InGa$_{5}$P$_{3}$As$_{3}$ (P31m), (10$\bar{1}$0) facet, 6.0-Å-thick slab / GGA-PBE / calculated band gap: 0.99 eV
AlBN$_{2}$ (Cm), (010) facet, 4.0-Å-thick slab / HSE06@PBE / calculated band gap: 2.46 eV
rock salt GeC (Fm$\bar{3}$m), (001) facet, 6.5-Å-thick slab / r²SCAN / calculated band gap: 0.00 eV
Ga2NP (P3m1), (11-20) surface, 7.0 Å film / PW91 / calculated band gap: 1.15 eV
Ga$_{2}$AlPAs$_{2}$ (P3m1), (11$\bar{2}$0) facet, 7.9-Å-thick slab / HSE06@PBE / calculated band gap: 1.73 eV
TaSiC$_{2}$ (P6$_{3}$mc), (11$\bar{2}$0) facet, 4.8-Å-thick slab / GGA-PBEsol / calculated band gap: 0.00 eV
SnO (Pmn2$_{1}$) / HSE06@PBE / calculated band gap: 2.08 eV [expt.: SnO (P4/nmm): band gap = 0.7 eV]
Ti3Te4 (C2/m), (001) surface, 6.2 Å film / GGA-PBE / calculated band gap: 0.00 eV
RhPb$_{2}$ (I4/mcm), (101) facet, 11.0-Å-thick slab / GGA-PBE / calculated band gap: 0.00 eV [expt.: bulk RhPb2 (C16, I4/mcm): band gap = 0 eV (a metal, no gap)]
wurtzite AlAs, (10$\bar{1}$0) facet, 10.3-Å-thick slab / HSE (remark: doubtful: the k-points may have missed a band edge, or a crossing of bands) / calculated band gap: 2.23 eV [expt.: bulk AlAs (zincblende, F-43m): band gap = 2.15 eV (298 K)]
Al$_{2}$GaNb$_{3}$N$_{8}$ (Pm) / HSE06@PBE / calculated band gap: 1.98 eV
FeCo$_{2}$Ni (R3m) / GGA-PBE / calculated band gap: 0.00 eV
AlBAs$_{2}$ (R3m) / GGA-PBE / calculated band gap: 0.45 eV
MgSnO3 (R32) / mBJ / calculated band gap: 4.10 eV [expt.: MgSnO3 (phase not stated): optical gap = 3.38 eV (film, direct allowed, spray-deposited from 1:1 Mg:Sn solution, annealed at 500 C, Tauc plot)]
ordered InBr$_{0.5}$I$_{0.5}$ (Amm2), 2D slab, 1L / LDA / calculated band gap: 1.87 eV
orthorhombic Cd$_{2}$SnO$_{4}$, (010) facet, 14.9-Å-thick slab / HSE06@PBE / calculated band gap: 1.90 eV
ZrBr4 (P2/c) / HSE06@PBE / calculated band gap: 4.13 eV
AuCuSn$_{2}$ (Pnnm), (010) facet, 14.4-Å-thick slab / LDA / calculated band gap: 0.00 eV
WMo (Cmmm), (010) surface, 4.4 Å film / LDA / calculated band gap: 0.00 eV
NbV, (100)-oriented film, approximately 8 Å thick, with Cr on the outermost V sites / GGA-PBE (remark: doubtful) / calculated band gap: 0.00 eV
TiNbCN (R3m), (11$\bar{2}$0) facet, 9.2-Å-thick slab / GGA-PBE / calculated band gap: 0.00 eV
In$_{2}$CS (P3m1) / rVV10 / calculated band gap: 0.00 eV
ordered Al$_{0.5}$Ga$_{0.5}$N (P4/mmm) / GW (G₀W₀@PBEsol) / calculated band gap: 2.45 eV
ScAuSi (P$\bar{6}$2m) / r²SCAN / calculated band gap: 0.00 eV